First-principles data

compound & space group & case & theory & remark & result \\
\hline
ZnBaSi & P6$_3$/mmc & (11-20) face, 4.3 Å thick film & HSE & - & IP 2.90 eV \\
CoAg2Al2 & I4mm & Ga substituting for Al (12-fold site), 1 in 10 & LDA & doubtful: it includes the strain energy of another functional's geometry & energy of substitution 0.34 eV \\
Ta$_2$Si$_3$Ge & Amm2 & - & r²SCAN & - & cell volume per atom 14.9 Å³ per atom \\
Cu$_3$MoTe$_4$ & P-43m & neutral native copper interstitial (Cu$_\text{i}$), 32-atom host supercell & r²SCAN & - & DOS within ~0.4 eV of E$_F$ 0.706 states/eV per atom \\